Computed values

According to r2SCAN, PtAl2 (Fm-3m) (fluorite-type structure, in shear on (110) along [1-10], other stresses relaxed) has an ε_⊥ (normal to the slip plane) at shear strain γ = 1.4% of 0.0 %, an ε_⊥ (normal to the slip plane) at shear strain γ = 3.5% of 0.1 %, an ε_⊥ (normal to the slip plane) at shear strain γ = 7% of 0.3 % and an ε_⊥ (normal to the slip plane) at shear strain γ = 10.5% of 0.6 %.
At the r²SCAN+rVV10 level, a twofold-coordinated N with a dangling bond (bonded to two Si) near Si3N4/Al0.25Ga0.75N interfaces on polar Al0.25Ga0.75N faces (3.3 Å into the amorphous Si3N4 from interface 2, the N face, (000-1), of Al0.25Ga0.75N against Si3N4, total charge 0, reaction: N• + H2 → N-H + H) (remark: one path at one site in one model; not checked against measurements) shows a ΔE of reaction, isolated reactants to isolated products of 0.37 eV.
According to HSE06-D3(BJ)//r²SCAN+rVV10, the ligand transfer F* + CCl4 → Cl* + CFCl3, which hands Cl to a top Ga atom (originally bonded to 3 F and 2 O) on fluorinated beta-Ga2O3(010), 11.6 F/nm² (1.37 nm² cell) (remark: not checked against measurements; the ligand ends on another atom; the surface is metastable, as it has a lower form) has an E(separated products) − E(most strongly bound state found) of 0.54 eV.
At the PBEsol ΔSCF on r²SCAN+rVV10 geometries level, a surface O atom (bonded to Si, and to Si of the adsorbate; 0.3 Å below the adsorbate-free surface's top heavy atom) beside the adsorbed product of the step O-SiH3* + N2H4 → O-SiH2(NHNH2)* + H2 (earlier: SiH3(NiPr2) binds at O-H and loses NiPr2 as HNiPr2) on α-cristobalite SiO2(101) with 4.9 single silanols per nm² (coverage 0.61 per nm²) (remark: its lab check passed, but had no case like this; the product may have lower forms) shows an O 1s core-level binding energy (CLBE, from the surface's pre-adsorption vacuum level, aligned to one measured peak) of 537.81 eV and an oxygen 1s core-electron binding energy shift (ΔCEBE) from the same level in the substrate of -0.13 eV.
At the RPBE ΔSCF on r²SCAN+rVV10 geometries level, a surface Al atom (bonded to 6 Al, and to N of the adsorbate; 0.9 Å above the adsorbate-free surface's top heavy atom) beside intact adsorbed HfCp(NMe2)3 on bare Al(111) (coverage 0.91 per nm²) (remark: its lab check passed, but had no case like this) shows an Al 2p3/2 BE (vs. E_F, one-point calibration to experiment) of 73.11 eV and an aluminum 2p3/2 core-electron binding energy shift (ΔCEBE) from the same level in the substrate of 0.47 eV.
According to r²SCAN+rVV10, the ligand transfer F* + TiCl4 → Cl* + TiFCl3, which hands Cl to a top Al atom (originally bonded to 3 O and 3 F; already with 1 Cl in place of as many F) on surface-fluorinated α-Al2O3(0001), 15.3 F nm⁻² (1.37 nm² cell) (remark: this method missed its lab check on barriers; a higher saddle may lie on the way; a surface atom is also pulled from its site) has a barrier height measured from the adsorbed state of 2.18 eV, a TS energy relative to separated reactants of 1.81 eV and a reverse activation energy from the adsorbed products of 0.19 eV.
According to transition-state theory with Eckart tunneling on r²SCAN-D4//ωB97X-D3(BJ), the gas-phase reaction AlH(CH3)(NH2) + NH3 → AlH(NH2)2 + CH4 (remark: the same calculation in ωB97M-V missed its lab check on rates) has a log10(k_∞/cm³ molecule⁻¹ s⁻¹) at 100 °C of -15.8, a log10(k_∞/cm³ molecule⁻¹ s⁻¹) at 200 °C of -15.3, a log10(k_∞/cm³ molecule⁻¹ s⁻¹) at 300 °C of -14.9 and a log10(k_∞/cm³ molecule⁻¹ s⁻¹) at 400 °C of -14.5.
According to HSE06 on r²SCAN geometries, a Zn atom (bonded to 3 O and 1 H; to 4 O without the defect; 2.09 Å from the defect) at an O vacancy holding one H (charge +1; as H on metal; the missing O was bonded to 4 Zn; nearest metals Zn at 1.9 Å, Zn at 2.0 Å, Zn at 2.1 Å, Zn at 2.1 Å and Zn at 3.5 Å) in amorphous InZnO_x (In/Zn = 1/5) (remark: such values missed their lab check; a learned potential made the glass; the sign means little, as η is near 1) has a ⁶⁷Zn C_Q of -46.1 MHz.
At the r²SCAN on HSE06 geometries level, Mn(Si) in 3C-CSi (3C polytype, charge 0, spin 3/2, about Cs symmetry, nucleus: Si with 4 C at 1.88 to 1.89 Å, 3.09 Å from the atom with the most spin, mean of 2 alike, the higher in isotropic coupling's size of 2 such) (remark: the isotropic part lacks core polarization) shows a ²⁹Si Fermi contact term of -12.6 MHz and a silicon-29 dipolar hyperfine coupling constant (A∥ − A_iso)/2 of -0.83 MHz.
According to r²SCAN+rVV10//rev-vdW-DF2, the reaction Ru(acac)2(CO)2* → Ru(acac)(CO)2* + acac* on Al-terminated RuAl(100) precovered with 11.2 H per nm² (1.61 nm² cell, acac: acetylacetonate) (remark: the same calculation in rev-vdW-DF2 missed its lab check on clean surfaces' barriers; any barrier to entering the layer is left out; the saddle is mainly another motion than the bond's breaking) has a saddle-point energy with respect to the gaseous reactant of -4.78 eV.
According to harmonic transition-state theory on RPBE//rev-vdW-DF2, the reaction CHC(CH)N* → CHCCH* + N* on Co/Si-terminated CoSi2(110) (remark: the surface itself rearranges) has a log10 of the forward rate constant in s⁻¹ at 200 °C of -5.6, a log10 of the forward rate constant in s⁻¹ at 300 °C of -2.3, a log10 of the forward rate constant in s⁻¹ at 400 °C of 0.1 and a log10 of the reverse rate coefficient in s⁻¹ per surface site at 300 °C, for unit coverages of the reacting species of 7.8.
At the PBEsol ΔSCF on r²SCAN+rVV10 geometries level, a C atom (in C4H10Ga; bonded to 3 H and C; 2.0 Å above the adsorbate-free surface's top heavy atom) of the adsorbed product of the step O-H* + GaEt3 → O-GaEt2* + C2H6 on monoclinic HfO2(-111) hydroxylated to 2.3 bridged and 2.3 terminal OH groups/nm² (coverage 0.76 per nm²) (remark: not checked against measurements; the product may have lower forms) shows a carbon 1s core-electron binding energy shift (ΔCEBE) relative to the C site bonded to 3 H and one C in gaseous Ga(C2H5)3 of -0.83 eV.